[ωB97X-D3(BJ)] gaseous RuBr2(CO)4⁺, doublet, cation of: dibromotetracarbonylruthenium: smallest C-Ru-C angle = 92 degrees, largest C-Ru-C angle = 174 degrees
[ωB97X-D3(BJ)] gaseous Ru(allyl)Br(CO)3, name: (allyl)bromotricarbonylruthenium: smallest C-Ru-C angle = 94 degrees, largest C-Ru-C angle = 99 degrees, smallest C-Ru-allyl angle = 94 degrees, largest C-Ru-allyl angle = 130 degrees